Calculated properties

- bare Si(001)-2×1, band of the antisymmetric Si-H stretch of SiH2 bonded to C and Ge (one mode per cell) at the reacting site after the step SiH3CH3(g) → SiH2CH3* + H* (at neighbouring atoms of two dimers in one row (bare Ge and bare Ge)), cell area 2.4 nm²: rev-vdW-DF2 (remark: not checked against measurements; the product may have lower forms) IR intensity per cell from the dynamic dipole normal to the surface 4.0 km/mol
- NH₂/NH-terminated β-Si₃N₄(0001) (6.0 NH₂ nm⁻², 6.0 NH nm⁻²), band of the rock of NH2 bonded to Si (one mode per cell) at the reacting site after the step N-H* + SiMe2(NMe2)2 → N-SiMe(NMe2)2* + CH4, cell area 1.5 nm²: DFT (PBEsol) (remark: not checked against measurements; the product may have lower forms) IR intensity per cell from the dynamic dipole normal to the surface 41 km/mol
- hydroxylated α-cristobalite SiO₂(101) (single silanols, 4.9 OH/nm²), band of the Si-O stretch of OH bonded to Si (mixed with the motion of the slab's own bonds; the lower in wavenumber of 2 such; one mode per cell) at the reacting site after the step O-H* + HfCl4 → O-HfCl3* + HCl, cell area 1.6 nm²: DFT (PBEsol) (remark: not checked against measurements; the product may have lower forms) IR intensity per cell from the dynamic dipole normal to the surface 73 km/mol
- hydroxylated α-Al₂O₃(0001) slab bearing 15.3 bridging OH per square nanometer of surface, band of the O-H stretch of OH bonded to two Al (the higher in wavenumber of 2 such; 3 modes per cell) at the reacting site before the step O-H* + HfI4 → O-HfI3* + HI, cell area 1.4 nm²: DFT (PBEsol) (remark: not checked against measurements) IR intensity per cell from the dynamic dipole normal to the surface 35 km/mol
- (101̄0) face of AlN whose topmost Al atoms each carry one NH₂ and whose topmost N atoms each carry one H, band of the bend of NH bonded to Al and Si (mixed with the Al-N stretch of NH bonded to Al and Si; symmetric Si-C stretch of CH3 bonded to Si; the lower in wavenumber of 2 such; one mode per cell) at the reacting site after the step N-H* + SiMe3(NMe2) → N-SiMe3* + HNMe2, cell area 0.9 nm²: DFT (PBEsol) (remark: not checked against measurements; the product may have lower forms; less sure, as it couples to atoms that were held; rough, from few k-points) per-cell infrared absorption intensity summed over x and y in the surface plane 84 km/mol
- HfO₂(1̄11) (monoclinic, hydroxylated, terminal OH 2.3/nm², bridging OH 2.3/nm²), band of the bend of OH bonded to two Hf (mixed with the skeletal bend at OH bonded to two Hf; symmetric Hf-O stretch of OH bonded to two Hf; the 5th highest in wavenumber of 5 such; 2 modes per cell) at the reacting site after the step O-H* + HfBr4 → O-HfBr3* + HBr, cell area 1.3 nm²: DFT (PBEsol) (remark: not checked against measurements; the product may have lower forms; less sure, as it couples to atoms that were held) IR intensity per cell from the dynamic dipole normal to the surface 18 km/mol